DFT results

r2SCAN+rVV10 run on tetragonal Sr₂ZnN₂(001)/rhombohedral Ba₂NF(10-14) interface finished: work of interfacial separation = 1.43 J/m², smallest cross-interface atomic separation = 2.46 Å, interface dipole Δ = -0.419 eV
r2SCAN+rVV10 run on I-42m Cu2CdGeSe4(001) on C2/m Al2O3(100) finished: work of interfacial separation = 0.391 J/m², smallest cross-interface atomic separation = 2.33 Å, interface dipole Δ = 0.316 eV
HSE06 run on Bi₂GeO₅ [Cmc2₁, No. 36] finished: calculated minimum vertical gap between the valence and conduction bands = 3.86 eV, calculated band gap including spin-orbit coupling = 3.48 eV; vs experiment: Bi2GeO5 (orthorhombic, Cmc21): optical gap = 3.35 eV (powder, nanostructure, from absorption edge near 370 nm, nanosheet microflowers, UV-vis diffuse reflectance)
r2SCAN+rVV10 with HSE06 band edges run on Cmcm MgTi2O5(110) on Pbcn BiVO4(010) finished: VBO (film − the substrate) = -0.233 eV, CBO (film − the substrate) = 0.668 eV
r2SCAN+rVV10 with HSE06 band edges run on R-3c Ga2O3(01-12) on I-42d CuBS2(101) finished: VBO (film − the substrate) = -2.21 eV, CBO (film − the substrate) = -0.314 eV
HSE06 + spin-orbit coupling run on In₀.₃₁₂₅Ga₀.₆₈₇₅As₀.₃₁₂₅Sb₀.₆₈₇₅/Al₀.₇₅Ga₀.₂₅As₀.₀₆₂₅Sb₀.₉₃₇₅ heterostructure grown on GaSb(001) finished: VBO (first layer − the second layer) = 0.264 eV, calculated energy gap of the second layer = 1.41 eV
r2SCAN+rVV10 run on tetragonal RuO₂(110)/tetragonal InBi(001) interface finished: work of interfacial separation = 1.10 J/m², smallest cross-interface atomic separation = 2.10 Å, work function of the film minus that of the substrate = 1.04 eV
r2SCAN run on CaY₃Si₈ [P-4m2, No. 115] finished: shear modulus G = 34 GPa, E = 90 GPa
r2SCAN+rVV10 with HSE06 band edges run on film of rhombohedral RbSmSe₂(10-14) on rhombohedral RbHoSe₂(10-14) (remark: 4f levels left out) finished: VBO (film − the substrate) = 0.0175 eV, CBO (film − the substrate) = -0.0351 eV
r2SCAN+rVV10 with HSE06 band edges run on P42/mnm IrO2(100) on P2/c MgWO4(010) (remark: this method failed a lab check: a barrier's change between two metals on one substrate) finished: electron Schottky barrier = 1.86 eV, hole Schottky barrier = 2.96 eV
HSE06 with r2SCAN's spin-orbit shift run on 1L-MoₓW₁₋ₓSe₂ (x = 0.5)/1L-WS₂ finished: calculated energy gap of the bottom layer = 2.04 eV, calculated energy gap of the top layer = 1.76 eV
r2SCAN+rVV10 run on cubic Na(110)/cubic Ge(110) interface, lattice match 2 (remark: this method failed a lab check: work of separation) finished: work of interfacial separation = 1.59 J/m²
r2SCAN+rVV10 run on P42/mnm GeO2(100) on C2/m Zn2V2O7(110) finished: work of interfacial separation = 0.965 J/m², smallest cross-interface atomic separation = 1.81 Å, interface dipole Δ = 0.328 eV
r2SCAN+rVV10 run on Nb(110)/ThO₂(111) interface (remark: this method failed a lab check: a work of adhesion's change between two substrates) finished: work of separation (WoS) = 1.52 J/m², min(W_sep, 2γ_metal) = 1.52 J/m², Young–Dupré contact angle = 113 degrees
r2SCAN run on Sc₄VCr₇B₈C₄ [Amm2, No. 38] finished: D_calc = 5.18 g/cm^3, formation energy ΔE_cp relative to the most competing phases = 75 meV per atom, E_coh per atom = 5.69 eV per atom, electronic DOS g(E_F) = 0.40 per eV per atom
r2SCAN+rVV10 with HSE06 band edges run on film of cubic ZnS(100) on tetragonal CaGeN₂(001) finished: VBO (film − the substrate) = 0.290 eV, CBO (film − the substrate) = -0.315 eV